First-principles data

crystal	system	functional	remark	log10 of the reactive sticking coefficient at 300 °C, neglecting site blocking by the layer
the reaction CH3CH2I* → C2H5* + I* on Ir(111) precovered with 1.9 hfac per nm²	1.61 nm² cell, hfac: hexafluoroacetylacetonate	harmonic transition-state theory on RPBE//rev-vdW-DF2	any barrier to entering the layer is left out; further bonds break past the saddle	-9.9
HCOOH* dissociation to CHOH* + O* on N(CH3)2/Mo(110) with 4.5 N(CH3)2 species/nm²	surface cell area 1.12 nm²	harmonic transition-state theory on optB88-vdW//rev-vdW-DF2	the same calculation in rev-vdW-DF2 missed its lab check on clean surfaces' barriers; the layer rearranges into a higher form than its reference, and a lower one may exist; any barrier to entering the layer is left out	0.0